Simulation summary

HSE06 hybrid DFT predicts that the (100) surface of Mg2C3 (Pnnm) (13.2 Å film) has a computed band gap of 2.0 eV. HSE06 hybrid DFT predicts that the point defect As_Sb in LaAuSb (P63/mmc, hexagonal) (1 in 12) has a computed gap between filled and empty levels of 0.000 eV. r2SCAN meta-GGA gives the (001) surface of Cu2InSn (Pmmn) (21.3 Å film) a density of states within about 0.2 eV of the Fermi level of 0.356 states/eV per atom. PET-OMAD-S (machine-learned potential) predicts that IrCu2Al4 (Cmmm, orthorhombic) has an energy of formation of -0.5 eV per atom. r²SCAN+SOC gives a (100)-oriented surface of Zr2AuAg (I4/mmm, tetragonal) (8.5 Å film) (remark: doubtful: it includes the strain energy of another functional's geometry) a surface energy of 1.5 J/m². SevenNet-l3i5 (machine-learned potential) predicts that a (100)-oriented surface of BaPd2Al (Pmmn, orthorhombic) (6.5 Å film) has a surface energy of 0.6 J/m². r²SCAN+rVV10 predicts that the point defect Co_Nb in anti-NiAs-type NbN (1 in 24) has a density of states within about 0.4 eV of the Fermi level of 0.210 states/eV per atom, a spin polarisation near the Fermi level of 0.19 %, a net spin moment of the cell of 2.736 μB and a largest spin moment on one atom of 2.223 μB. r2SCAN meta-GGA predicts that IrCuB (Fdd2, orthorhombic) has an energy of formation of -0.2 eV per atom.